- trigonal NiPbIO6 in P312: r²SCAN shifted to the HSE06 gap ordinary index no at 589 nm (E ⊥ c) 2.67, refractive index n in the crystallographic c direction at λ = 589 nm 2.48
- triclinic MgCo3O13P3 in P-1: r²SCAN+U shifted to the HSE06 gap n (λ = 589 nm, E at 30° to c) 2.06, index of refraction at 589 nm along a principal axis tilted 34° from a 2.24, n(589 nm) at 45° from the b axis 2.33
- Bi2CmO4I in P4/mmm: r²SCAN shifted to the HSE06 gap ordinary index no at 589 nm (E ⊥ c) 2.51, refractive index n in the crystallographic c direction at λ = 589 nm 2.39
- monoclinic Gd4O7BCl in P21/c: r²SCAN shifted to the HSE06 gap index of refraction at 589 nm along a principal axis tilted 8° from a 1.88, RI at 589 nm (close to the ab-plane normal) 1.93, index of refraction for b-polarized light (589 nm) 1.93
- Rb4BiH in Cmcm: r²SCAN+rVV10 shifted to the HSE06 gap a-axis refractive index at 589 nm 2.41, index of refraction for b-polarized light (589 nm) 2.54, refractive index n in the crystallographic c direction at λ = 589 nm 2.29
- triclinic Ca5Ti2N6 (calcium titanium nitride) in P-1: r²SCAN shifted to the HSE06 gap n (λ = 589 nm, E at 52° to c) 2.47, n (λ = 589 nm, E at 38° to c) 2.56, index of refraction at 589 nm along a principal axis tilted 21° from a 2.60
- Li2P3 in C2/m: r²SCAN shifted to the HSE06 gap index of refraction at 589 nm along a principal axis tilted 20° from a 2.98, index of refraction for b-polarized light (589 nm) 3.22, n (λ = 589 nm, E at 44° to c) 3.50
- triclinic Cr2Ti4O11 (chromium titanium oxide) in P-1: r²SCAN+U shifted to the HSE06 gap n(589 nm) at 20° from the b axis 2.40, n (λ = 589 nm, E at 28° to c) 2.48, index of refraction at 589 nm along a principal axis tilted 54° from a 2.55
- triclinic C15H13NO4 in P-1: r²SCAN+rVV10 shifted to the HSE06 gap n(589 nm) at 32° from the b axis 1.68, n (λ = 589 nm, E at 20° to c) 2.01, index of refraction at 589 nm along a principal axis tilted 25° from a 2.19
- hexagonal LuCuO2 (lutetium copper oxide) in P63/mmc: r²SCAN shifted to the HSE06 gap ordinary index no at 589 nm (E ⊥ c) 2.22, refractive index n in the crystallographic c direction at λ = 589 nm 2.03
- rhombohedral Rb4ScNp3S8 (rubidium scandium neptunium sulfide) in R-3m: r²SCAN+rVV10 shifted to the HSE06 gap ordinary index no at 589 nm (E ⊥ c) 3.11, refractive index n in the crystallographic c direction at λ = 589 nm 2.26
- triclinic C14H10BrNO2 in P-1: r²SCAN+rVV10 shifted to the HSE06 gap index of refraction at 589 nm along a principal axis tilted 44° from a 1.72, n(589 nm) at 37° from the b axis 1.87, n(589 nm) at 53° from the b axis 2.04
- orthorhombic MnSn2Te3 (manganese tin telluride) in Pnma: r²SCAN+rVV10 shifted to the HSE06 gap a-axis refractive index at 589 nm 5.85, index of refraction for b-polarized light (589 nm) 4.69, refractive index n in the crystallographic c direction at λ = 589 nm 4.60
- P-gold monobromide: r²SCAN+rVV10 shifted to the HSE06 gap ordinary index no at 589 nm (E ⊥ c) 2.65, refractive index n in the crystallographic c direction at λ = 589 nm 2.50
- tetragonal Mg4PuN5 (magnesium plutonium nitride) in I4/m: r²SCAN shifted to the HSE06 gap ordinary index no at 589 nm (E ⊥ c) 3.11, refractive index n in the crystallographic c direction at λ = 589 nm 3.09
- monoclinic MoMnSr2O6: r²SCAN+U shifted to the HSE06 gap refractive index at 589 nm for light polarized almost perpendicular to the bc plane 2.51, n (λ = 589 nm, E at 10° to c) 2.53, index of refraction for b-polarized light (589 nm) 2.54
- tetragonal Ra2AgScO4 (radium silver scandium oxide) in P4/mmm: r²SCAN shifted to the HSE06 gap ordinary index no at 589 nm (E ⊥ c) 2.14, refractive index n in the crystallographic c direction at λ = 589 nm 2.25
- orthorhombic Pr(HPO3)(H2PO2)·2H2O in P212121: r²SCAN+rVV10 shifted to the HSE06 gap a-axis refractive index at 589 nm 1.61, index of refraction for b-polarized light (589 nm) 1.62, refractive index n in the crystallographic c direction at λ = 589 nm 1.60
- marcasite-type FeP2 in Pnnm: r²SCAN shifted to the HSE06 gap a-axis refractive index at 589 nm 4.27, index of refraction for b-polarized light (589 nm) 4.80, refractive index n in the crystallographic c direction at λ = 589 nm 4.08
- Sr2TaVO6 in I4/m: r²SCAN+U shifted to the HSE06 gap ordinary index no at 589 nm (E ⊥ c) 2.18, refractive index n in the crystallographic c direction at λ = 589 nm 2.16
- triclinic CuNi2P2O8 in P-1: r²SCAN+U shifted to the HSE06 gap n (λ = 589 nm, E at 19° to c) 1.72, n(589 nm) at 24° from the b axis 1.81, index of refraction at 589 nm along a principal axis tilted 47° from a 1.86
- V2O3 in Pbca: r²SCAN+U shifted to the HSE06 gap a-axis refractive index at 589 nm 3.09, index of refraction for b-polarized light (589 nm) 2.99, refractive index n in the crystallographic c direction at λ = 589 nm 2.73
- monoclinic Sr4LaMn5O15 (strontium lanthanum manganese oxide) in C2/m: r²SCAN+U shifted to the HSE06 gap n(589 nm) at 45° from the b axis 0.30, index of refraction at 589 nm along a principal axis tilted 24° from a 3.28, refractive index at 589 nm in another direction 45° from the b axis 3.29
- tetragonal CdFeI4 (cadmium iron iodide) in I-4: r²SCAN+U+rVV10 shifted to the HSE06 gap ordinary index no at 589 nm (E ⊥ c) 2.15, refractive index n in the crystallographic c direction at λ = 589 nm 2.13
- hexagonal MgSe (magnesium selenide) in P63/m: r²SCAN+rVV10 shifted to the HSE06 gap ordinary index no at 589 nm (E ⊥ c) 1.99, refractive index n in the crystallographic c direction at λ = 589 nm 2.01; vs experiment: MgSe (phase not stated): refractive index = 2.44 (at 589 nm); MgSe (rock salt, Fm-3m): refractive index = 2.44 (at 589 nm)
- Ca3MgBr8 in R-3m: r²SCAN+rVV10 shifted to the HSE06 gap ordinary index no at 589 nm (E ⊥ c) 1.83, refractive index n in the crystallographic c direction at λ = 589 nm 1.80
- orthorhombic CsGdCdS3 (cesium gadolinium cadmium sulfide) in Cmcm: r²SCAN+rVV10 shifted to the HSE06 gap a-axis refractive index at 589 nm 2.30, index of refraction for b-polarized light (589 nm) 2.19, refractive index n in the crystallographic c direction at λ = 589 nm 2.32
- monoclinic Ag2SrTeO6 in P21/c: r²SCAN shifted to the HSE06 gap index of refraction at 589 nm along a principal axis tilted 29° from a 2.74, index of refraction for b-polarized light (589 nm) 2.18, n (λ = 589 nm, E at 60° to c) 1.92
- monoclinic Zr4ON3F5 in P21/c: r²SCAN shifted to the HSE06 gap refractive index at 589 nm for light polarized almost perpendicular to the bc plane 2.07, index of refraction for b-polarized light (589 nm) 2.37, n (λ = 589 nm, E at 3° to c) 2.38
- monoclinic Cs2SiH4F2 in C2/m: r²SCAN shifted to the HSE06 gap n (λ = 589 nm, E at 42° to c) 1.62, index of refraction at 589 nm along a principal axis tilted 39° from a 1.70, index of refraction for b-polarized light (589 nm) 1.72
- goethite (ferric oxyhydroxide) in Pnma: r²SCAN+U shifted to the HSE06 gap a-axis refractive index at 589 nm 2.15, index of refraction for b-polarized light (589 nm) 2.19, refractive index n in the crystallographic c direction at λ = 589 nm 2.16; vs experiment: refractive index = 2.39 (goethite (α), at 589 nm, anisotropic crystal), refractive index = 2.4 (goethite, at 589 nm)
- triclinic KFeRhSe3 (potassium iron rhodium selenide) in P-1: r²SCAN shifted to the HSE06 gap n (λ = 589 nm, E at 47° to c) 3.06, n(589 nm) at 20° from the b axis 2.82, index of refraction at 589 nm along a principal axis tilted 21° from a 3.55